Compound	Symmetry	Method	Debye temperature from elastic constants [K]
Ba2CaSbBr2Cl	P4/mmm	HISS	200.8
PtCu2Ga	P4/mmm	GGA-PBEsol	305.9
BaCaGe4O10	P1	GGA-PBEsol	460.1
Sc2YAl2N5	R-3m	GGA-PBEsol	800.0